{"formula": "amorphous InGaZnO4 cooled from the melt at 3 K/ps", "case": "In atom (neighbours O at 2.09, 2.09, 2.13, 2.14 and 2.21 Å; nearest metal Ga at 3.04 Å; 5.07 Å from the defect) at an O vacancy (charge +1; the missing O was bonded to 3 In and 1 Zn; nearest metals In at 2.1 Å, Zn at 2.2 Å, In at 2.6 Å, In at 3.1 Å and In at 3.3 Å)", "xc": "LAK on r2SCAN geometries", "remark": "not checked against measurements; a learned potential made the glass; it may ionize in a larger cell; the isotropic part lacks core polarization; this form is never the stable one in HSE06", "isotropic ¹¹⁵In hyperfine coupling [MHz]": 256, "principal ¹¹⁵In hyperfine value (smallest in size) [MHz]": 253, "principal ¹¹⁵In hyperfine value (middle in size) [MHz]": 254, "principal ¹¹⁵In hyperfine value (largest in size) [MHz]": 263}